PET-OMat-S (machine-learned potential) run on indium gold antimonide InAuSb2 [P3m1, no. 156], (11-20)-oriented surface, 4.3 Å thick film finished: surface energy = 0.30 J/m²
Stillinger-Weber (force field) run on wurtzite GaN [P63mc], (11-20) surface, 11.1 Å film finished: surface energy = 2.42 J/m²
MACE-MPA-0 (machine-learned potential) run on modderite (CoAs), (001)-oriented surface, 11.7 Å thick film finished: surface energy = 1.11 J/m²
GGA-PBEsol run on yttrium indium nitride YInN2 [P4/mmm, no. 123], (110)-oriented surface, 9.6 Å thick film (remark: doubtful: it includes the strain energy of another functional's geometry) finished: surface energy = 0.96 J/m²
GGA-PBEsol run on L12 Au3Ag [Pm-3m], (111) surface, 7.0 Å film finished: surface energy = 1.05 J/m²
GGA-PBEsol run on O3-NaScO2 [R-3m, no. 166], (11-20)-oriented surface, 7.9 Å thick film finished: surface energy = 1.59 J/m²
r2SCAN meta-GGA run on zinc blende NbN, (110)-oriented surface, 8.4 Å thick film finished: surface energy = 1.11 J/m²
PET-OMat-S (machine-learned potential) run on In2Ga3PAs4 [I-4m2, no. 119], (100)-oriented surface, 6.1 Å thick film finished: surface energy = 0.56 J/m²
r2SCAN meta-GGA run on D019 MoCo3, (0001)-oriented surface, 6.1 Å thick film (remark: doubtful: it includes the strain energy of another functional's geometry) finished: surface energy = 2.66 J/m²
GGA-PBE run on Pb2SnSe2Te [Imm2], (010) surface, 12.4 Å film (remark: doubtful: it includes the strain energy of another functional's geometry) finished: surface energy = 0.09 J/m²
MACE-MPA-0 (machine-learned potential) run on platinum nickel silicide PtNiSi2 [P4mm, no. 99], (110)-oriented surface, 6.9 Å thick film finished: surface energy = 0.90 J/m²
GGA-PBEsol run on TiMoN2O2 [C2/m], (001) surface, 12.6 Å film finished: surface energy = 0.77 J/m²